DFT results

We ran r²SCAN on interstitial Si in Ga7AlAs8 (space group F-43m) (an ordered alloy) (remark: the guest may have taken a host atom's site) and found that its silicon Bader net charge at a total defect charge of +4 is 1.17 e.